Simulation summary

According to LDA, rhombohedral ordered Si0.5Ge0.125Sn0.375 in R3m, No. 160 (+2% biaxial strain in the (0001) plane) has a density of states within about 0.2 eV of the Fermi energy of 0.150 states/eV per atom. According to PBEsol, orthorhombic intermetallic YCu3Zn2 in Cmmm, No. 65 has a density of states within about 0.2 eV of the Fermi energy of 0.554 states/eV per atom, a G_H of 51.18 GPa, an aggregate Young's modulus Y (VRH) of 133.5 GPa, a Drude plasma energy ħω_p averaged over directions of 5.737 eV, a direction-averaged resistivity scaling figure of merit (ρ_0λ) of 9.610 10⁻¹⁶ Ω m² and a VRH Poisson's ratio of 0.304. At the r2SCAN+SOC level, trigonal Hf3SSe3Te2 in P3m1, No. 156 shows a density of states within about 0.2 eV of the Fermi energy of 0.180 states/eV per atom. According to optB88-vdW, Ti2TaLi in P4/mmm (on the lattice of Ti2TaZn) has a density of states within about 0.2 eV of the Fermi energy of 1.293 states/eV per atom and a mean carrier speed at the Fermi energy of 2.455 10⁵ m/s. According to r²SCAN, tetragonal intermetallic MgAgZn2 in I4/mmm, No. 139 has a density of states within about 0.2 eV of the Fermi energy of 0.244 states/eV per atom, a mean carrier speed at the Fermi energy of 10.85 10⁵ m/s, a Drude plasma energy ħω_p averaged over directions of 7.485 eV, an in-plane Drude plasma frequency of 8.098 eV, a Drude plasma energy ħω_p along the c axis of 6.075 eV and a direction-averaged resistivity scaling figure of merit (ρ_0λ) of 11.24 10⁻¹⁶ Ω m². According to HISS, tetragonal samarium copper germanide (SmCu2Ge2) in I4/mmm, No. 139 (remark: not the ground state) has a density of states within about 0.2 eV of the Fermi energy of 0.306 states/eV per atom, a spin polarization P close to the Fermi level of 13.21 % and a highest spin magnetic moment among all atomic sites of 5.841 Bohr magnetons. According to PBEsol, tetragonal neodymium bismuth oxide (Nd2BiO2) in I4/mmm, No. 139 (remark: doubtful) has a density of states within about 0.2 eV of the Fermi energy of 2.254 states/eV per atom. According to r2SCAN+D3(BJ)-ATM, rutile-type iridium oxide (+3.38% shear strain between [100] and [001]) has a density of states within about 0.2 eV of the Fermi energy of 0.478 states/eV per atom, an E_strained − E_unstrained of 4.392 meV atom⁻¹ and a τ of 3.938 GPa.